Simulation summary

Task: estimate the PBEsol result for ZrSi₂Ge₃ (space group No. 156).
Answer: cell volume per atom 23.3 Å³ per atom

Q: What does HSE06 give for Hf₃TiGe₂ (space group No. 42)?
A: The ΔHf is -0.69 eV/atom.

Q: What does LDA give for magnesium sulphide (space group No. 160)?
A: The theoretical direct band gap is 3.362 eV.

Task: estimate the r2SCAN+SOC result for Cu₂Te₂S (space group No. 12) (at the lattice parameters of Ag₂Te₂S) (remark: doubtful: a control may not isolate what it is meant to, or may not be quite as described).
Answer: DOS within ~0.2 eV of EF 0.577 states/eV per atom

Q: What does HSE06+D3(BJ) give for Cu2VTeS3 (space group Cm) (+0.75% biaxial strain in the (001) plane)?
A: The cell volume per atom is 20.5 Å³ per atom.

Task: estimate the PET-MAD-S 1.6+D3(BJ) (machine-learned potential) result for ScIn₂Ga₂N₅ (space group No. 44).
Answer: incompressibility 158 GPa

Task: estimate the PBEsol result for CuAu-I ordered InGaAs₂ (space group No. 115) (under uniaxial strain of +2% in the [001] direction).
Answer: lowest q = 0 optical phonon frequency ν_opt (minus sign if imaginary) 58.77 cm-1, Tr(κL)/3 at room temperature 17.64 W/m-K, phonon thermal conductivity κph in the plane normal to c at room temperature 17.84 W/m-K, κL,c(300 K) 17.23 W/m-K and mean phonon thermal conductivity κph at room temperature, excluding phonon-isotope scattering 17.72 W/m-K
In experiments on unstrained In0.5Ga0.5As (alloy, F-43m), the thermal conductivity is 0.05 W/(cm K) (polycrystal, lattice part, minimum of the alloy series).

Task: estimate the LDA result for LuScSi₂O₇ (space group No. 5).
Answer: theoretical energy gap 4.57 eV